crystal, symmetry, case, theory, result
Sn2Sr3Se5, #12, -, r2SCAN+rVV10, volume 29 Å³ per atom
RhAcSi3, #12, (310) facet, r2SCAN, work function 3.7 eV